Simulation summary

compound & symmetry & functional & result \\
\hline
monoclinic HfSeS & P2$_1$/m & HSE06+D3 & net magnetization 0.0 μ_B/atom \\
tetragonal Sc$_3$As$_2$Te & I4/mmm & r²SCAN & modulus of rigidity 55 GPa; Young modulus 135 GPa \\